Simulation summary

compound & symmetry & case & method & remark & result \\
\hline
copper gallium aluminum oxide (Cu$_{2}$GaAlO$_{4}$) & P$\bar{3}$m1 & V$_{O}$ center, 2d position, fractional coordinates 1/3, 2/3, 0.09 & r²SCAN with HSE06 band edges & further charges may be stable & (+2/0) level relative to the valence band maximum 0.50 eV; (+2/0) level's depth below the conduction band minimum 2.39 eV \\
W2N & P63/mmc & dilute Si solute & DFT (r2SCAN) & it replaces W; with a chemical potential of 0.0 eV for the replaced atom & solution energy relative to the elemental solute 1.09 eV \\